Calculated properties

(10-11) grain boundary in Ru with O in hole 2 and C in hole 3 and O for its tight atom, in a 4-fold cell / PET-MAD (a learned potential) / segregation energy per defect: -0.456 eV / grain boundary energy: -0.0170 J/m^2 / GB expansion eGB: 0.443 Å
Si⁰–Si³⁺–O pathway for silicon migration in model A of the Si(001)–SiO2 interface (case 1: r_Si–Si = 2.39 Å, θ_Si–O–Si = 118°) strained by +3.7% / HSE06 (CP2K, on a learned potential's structure, mesh: 2) / net energy change on hopping: 1.60 eV / migration energy barrier: 2.13 eV
Ge hopping along Si⁰-Ge(for Si³⁺)-CH2(for O) at a Si(110)/SiO2 interface, model G (entry 7: Si-Si 2.42 Å, Si-O-Si 128°) at +4.0% strain / r²SCAN (VASP, relaxed) / formation energy E_f relative to the atom in bulk crystalline Si: 1.85 eV / net energy change on hopping: 0.0487 eV
O/Os(0001) / BEEF-vdW (VASP, free layers: 2, layers: 4, spin orbit: False) / O adsorption energy at 1/4 ML coverage: -2.66 eV / differential Ead of O (θ from 1/4 to 1/2 ML): -2.09 eV / adsorption-induced work-function shift ΔΦ at θ = 1/4 ML: 0.02 eV / ν(O–surface) at 1/4 ML coverage: 498 cm⁻¹
a Σ5(210) grain boundary in Rh with O in hole 1 / PET-MAD (a learned potential) / segregation energy per defect: -1.16 eV / grain boundary energy: 0.221 J/m^2 / GB expansion eGB: 0.941 Å
a Σ5(310) grain boundary in Mo with P for its tight atom / r²SCAN (our DFT code, on a learned potential's structure, grain ang: 15, mesh ang: 32, relaxed ang: 10) / segregation energy per defect: -2.40 eV
Se_Si at the a-Ti0.33Si0.67/Si contact (plane 1, site 1, 4 Si neighbours, sample 2) / PET-MAD (a learned potential, unrelaxed) / segregation energy relative to the bulk: -0.839 eV
Al hopping along Si³⁺-Si³⁺-O in amorphous SiO2 with an oxygen vacancy (entry 1: Si-Si 2.32 Å, Si-O-Si 115°) / PET-MAD (a learned potential) / net energy change on hopping: -1.02 eV / migration energy barrier: 0.681 eV